Calculated properties

Task: estimate the rev-vdW-DF2 result for an ordered monolayer of the carboxylic acid C8H8O2 (R-COOH → RCOO* + H*, R = benzyl, H* on a surface anion) on HfO₂(1̄11) (monoclinic, clean surface) (2.29 molecules per nm², 1 per cell) (remark: this kind of calculation missed its lab check; such changes were mostly too negative).
Answer: change in work function on coating (the step in the vacuum level, with no band bending) -1.32 eV

Task: estimate the optB88-vdW on rev-vdW-DF2 geometries result for an ordered monolayer of the silanetriol C12H12O3Si (O-H* + R-Si(OH)3 → O-Si(OH)2R* + H2O, R = biphenyl-4-yl) on 4H-SiC(0001) with one OH on every top-layer Si atom (4.88 molecules per nm², 2 per cell) (remark: this kind of calculation missed its lab check; on the hexagonally stacked one of this polytype's two terraces; such changes were mostly too negative; the silanes aren't cross-linked; the uncoated slab has two close forms, which differ in work function; a packing that reacted further is lower, so the layer may not last).
Answer: change in work function on coating (the step in the vacuum level, with no band bending) -0.59 eV

Q: What does r2SCAN+rVV10 on rev-vdW-DF2 geometries give for an ordered monolayer of the carboxylic acid C5H10O2 (R-COOH → RCOO* + ½ H2, R = butyl) on bare (110) surface of RuAl (5.32 molecules per nm², 2 per cell) (remark: this kind of calculation missed its lab check; r2SCAN+rVV10's magnetism here may be an artefact; such changes were mostly too negative)?
A: The change in work function on coating is -1.65 eV.

Task: estimate the BEEF-vdW on rev-vdW-DF2 geometries result for an ordered monolayer of the phosphonic acid C11H23O3P (R-PO(OH)2 → RPO3H* + H*, R = undec-10-enyl, H* on a surface anion) on bare anatase TiO2(101) (5.17 molecules per nm², 2 per cell) (remark: this kind of calculation missed its lab check; such changes were mostly too negative; protons moved, so the layer isn't quite the equation's product).
Answer: change in work function on coating (the step in the vacuum level, with no band bending) -1.12 eV